DFT results

When La₈As₃PTe₄ (R3̄m) is calculated with r2SCAN+rVV10, the partial DOS of La 5d states at E_F per eV and La atom is 0.67, the partial DOS of La 4f states at E_F per eV and La atom is 0.096, the partial DOS of As 4s states at E_F per eV and As atom is 0.002, the partial DOS of As 4p states at E_F per eV and As atom is 0.062, the partial DOS of P 3p states at E_F per eV and P atom is 0.052 and the partial DOS of Te 5s states at E_F per eV and Te atom is 0.002. We ran DFT-r2SCAN on Zr₂Pt₄Zn₃ (C2/m) and found that its partial DOS of Zr 4d states at E_F per eV and Zr atom is 0.55, its partial DOS of Pt 5d states at E_F per eV and Pt atom is 0.16 and its partial DOS of Zn 3d states at E_F per eV and Zn atom is 0.007. We ran r2SCAN+rVV10 on ZrVTe₄ (C2/m) and found that its partial DOS of Zr 4d states at E_F per eV and Zr atom is 0.21, its partial DOS of V 3d states at E_F per eV and V atom is 0.99, its partial DOS of Te 5s states at E_F per eV and Te atom is 0.006 and its partial DOS of Te 5p states at E_F per eV and Te atom is 0.30. When Ni₅Al₂ (Cccm) is calculated with DFT-r2SCAN, the partial DOS of Ni 3d states at E_F per eV and Ni atom is 0.58 and the partial DOS of Al 3p states at E_F per eV and Al atom is 0.15. We ran DFT-r2SCAN on Mg₅Pt₄Zn₄ (I4/m) and found that its partial DOS of Pt 5d states at E_F per eV and Pt atom is 0.12 and its partial DOS of Zn 3d states at E_F per eV and Zn atom is 0.007. We ran DFT-r2SCAN on Ca2AgGe (P4/mmm) and found that its partial DOS of Ca 3d states at E_F per eV and Ca atom is 0.25, its partial DOS of Ag 4d states at E_F per eV and Ag atom is 0.030, its partial DOS of Ge 4s states at E_F per eV and Ge atom is 0.027 and its partial DOS of Ge 4p states at E_F per eV and Ge atom is 0.61. We ran DFT-r2SCAN on V4WRh (C2/m) and found that its partial DOS of V 3d states at E_F per eV and V atom is 0.63, its partial DOS of W 5d states at E_F per eV and W atom is 0.23 and its partial DOS of Rh 4d states at E_F per eV and Rh atom is 0.30. We ran DFT-r2SCAN on Pd₅Se₈ (F4̄3m) and found that its partial DOS of Pd 4d states at E_F per eV and Pd atom is 0.19 and its partial DOS of Se 4p states at E_F per eV and Se atom is 0.36. When KPd₂Sb₂ (C2/m) is calculated with r2SCAN+rVV10, the partial DOS of Pd 4d states at E_F per eV and Pd atom is 0.24, the partial DOS of Sb 5s states at E_F per eV and Sb atom is 0.038 and the partial DOS of Sb 5p states at E_F per eV and Sb atom is 0.50. We ran DFT-r2SCAN on SrPdIn2Si (I4mm) and found that its partial DOS of Sr 4d states at E_F per eV and Sr atom is 0.29, its partial DOS of Pd 4d states at E_F per eV and Pd atom is 0.20, its partial DOS of In 5s states at E_F per eV and In atom is 0.098, its partial DOS of In 5p states at E_F per eV and In atom is 0.27 and its partial DOS of Si 3p states at E_F per eV and Si atom is 0.43. We ran DFT-r2SCAN on AuGaAl (P4₂/mmc) and found that its partial DOS of Au 5d states at E_F per eV and Au atom is 0.060, its partial DOS of Ga 4s states at E_F per eV and Ga atom is 0.043, its partial DOS of Ga 4p states at E_F per eV and Ga atom is 0.34 and its partial DOS of Al 3p states at E_F per eV and Al atom is 0.28. We ran DFT-r2SCAN on Sc₆MgIn (P4/mmm) and found that its partial DOS of Sc 3d states at E_F per eV and Sc atom is 0.99, its partial DOS of In 5s states at E_F per eV and In atom is 0.010 and its partial DOS of In 5p states at E_F per eV and In atom is 0.15. When Sr5Ca4 (I4/mmm) is calculated with DFT-r2SCAN, the partial DOS of Sr 4d states at E_F per eV and Sr atom is 0.87 and the partial DOS of Ca 3d states at E_F per eV and Ca atom is 0.54. We ran DFT-r2SCAN on Mg₃Ag₄Al₄ (Immm) and found that its partial DOS of Ag 4d states at E_F per eV and Ag atom is 0.037 and its partial DOS of Al 3p states at E_F per eV and Al atom is 0.38. We ran DFT-r2SCAN on RhPdCuAl (F4̄3m) and found that its partial DOS of Rh 4d states at E_F per eV and Rh atom is 0.29, its partial DOS of Pd 4d states at E_F per eV and Pd atom is 0.081, its partial DOS of Cu 3d states at E_F per eV and Cu atom is 0.15 and its partial DOS of Al 3p states at E_F per eV and Al atom is 0.15. When Mn₂Pd₈Pt (C2/m) is calculated with DFT-r2SCAN, the partial DOS of Mn 3d states at E_F per eV and Mn atom is 0.18, the partial DOS of Pd 4d states at E_F per eV and Pd atom is 0.93 and the partial DOS of Pt 5d states at E_F per eV and Pt atom is 1.54.